Calculated properties

With r²SCAN+rVV10, we obtain for a vacuum-separated HfO₂ (101) slab containing 7 cation layers and constructed from the monoclinic structure (space group P21/c) (bare) (remark: not checked against measurements) a surface stress along the 5.18 Å cell edge (tensile positive) of 1.64 N/m, a diagonal component of the surface stress tensor perpendicular to the 5.18 Å lattice vector (tension taken as positive) of -0.18 N/m and an absolute value of the shear surface stress τxy with x parallel to the 5.18 Å lattice vector of 1.28 N/m.